At the r2SCAN+rVV10 level, the reaction O-H* + WCl6 → O-WCl5* + HCl (first ligand exchange) on α-cristobalite SiO2(101) with 4.9 single silanols per nm² (1.63 nm² cell) shows a zero-point vibrational energy (ZPVE) correction to the barrier from the adsorbed state of 0.00 eV, a ΔE_ZPE of the TS, referenced to infinitely separated reactants of 0.01 eV, a ZPE contribution to the adsorption energy of the intact reactant of 0.01 eV and a zero-point energy correction to the reaction energy (separated reactants to separated products) of -0.12 eV.
At the r2SCAN+rVV10 level, the etch step (*Ge)(*GeH)GeF2 + HCl(g) → (*GeH)GeClF2 + *GeH (HCl breaking the Ge-Ge back bond; once the site has reacted with 1 HF) on H-terminated Ge(110) (one H per surface Ge atom) (lateral cell size: 1.36 nm²) shows a zero-point contribution to the activation barrier measured from the adsorbed reactant of -0.07 eV, a vibrational zero-point correction to the saddle-point energy relative to the infinitely separated reactants of -0.03 eV, a change in zero-point energy upon adsorption, before reaction of 0.04 eV and a ZPE correction to ΔE_rxn (product relative to separated reactants) of 0.05 eV.
At the r2SCAN+rVV10 level, the reaction N-H* + Mn(iPr-amd)2 → N-Mn(iPr-amd)* + HiPr-amd (first ligand exchange; iPr-amd = N,N'-diisopropylacetamidinato) on β-Si3N4(0001) with 6.0 NH2 and 6.0 NH per nm² (1.50 nm² cell) shows a ZPE contribution to the surface reaction barrier E_a, referenced to the adsorbed reactant of -0.13 eV, a ZPE contribution to the saddle-point energy relative to the separated reactants of -0.12 eV, a change in zero-point energy on adsorption, before reaction of 0.01 eV and a zero-point energy correction to the reaction energy from the separated reactants to the separated products of 0.02 eV.
According to r2SCAN+rVV10, the etch step (*Ge)2(*SiH)Ge• + SF4(g) → (*Ge)2(*SiH)GeF + SF3(g) (the dangling bond taking F from SF4) on Si0.5Ge0.5(100)-(2×1), with one H on each dimer atom (1.22 nm² cell) (remark: one random arrangement of the alloy) has a zero-point contribution to the activation barrier measured from the adsorbed reactant of -0.04 eV, a vibrational zero-point correction to the saddle-point energy relative to the infinitely separated reactants of -0.04 eV and a change in zero-point energy upon adsorption, before reaction of -0.01 eV.
At the r2SCAN+rVV10 level, the reaction Si-H* + MnCp2 → Si-Mn(C5H5)* + CpH (ligand exchange on a hydrogen-ended surface) on Si(100)-2×1 with both atoms of every dimer capped by a single H (1.18 nm² simulation cell) (remark: its electronic state is in doubt; the saddle covers only a later part of the step) shows a ZPE contribution to the surface reaction barrier E_a, referenced to the adsorbed reactant of -0.01 eV and a ZPE contribution to the saddle-point energy relative to the separated reactants of 0.06 eV.
According to r2SCAN+rVV10, the etch step *Y + *OH + HBr(g) → *Y-Br + H2O(g) (HBr turning OH into H2O; once the site has reacted with 1 HBr) on bare (111) surface of cubic bixbyite Y₂O₃ (lateral cell size: 1.94 nm²) has a zero-point contribution to the activation barrier measured from the adsorbed reactant of -0.02 eV, a vibrational zero-point correction to the saddle-point energy relative to the infinitely separated reactants of 0.02 eV, a change in zero-point energy upon adsorption, before reaction of 0.03 eV and a zero-point energy correction to the reaction energy from separated reactants to separated products of 0.07 eV.
At the r2SCAN+rVV10 level, the reaction WCl5 → WCl4* + Cl* (dissociative adsorption) on bare Cu(110) surface (1.08 nm² simulation cell) shows a ZPE contribution to the surface reaction barrier E_a, referenced to the adsorbed reactant of -0.01 eV, a ZPE contribution to the saddle-point energy relative to the separated reactants of 0.01 eV, a change in zero-point energy on adsorption, before reaction of 0.02 eV and a ZPE(product) − ZPE(separated reactants) of 0.01 eV.
At the r2SCAN+rVV10 level, the reaction MeOH → OMe* + H* (dissociative adsorption) on clean (10-10) surface of AlN (0.93 nm² simulation cell) shows a ZPE contribution to the surface reaction barrier E_a, referenced to the adsorbed reactant of -0.09 eV, a ZPE contribution to the saddle-point energy relative to the separated reactants of -0.01 eV, a change in zero-point energy on adsorption, before reaction of 0.08 eV and a ZPE(product) − ZPE(separated reactants) of 0.06 eV.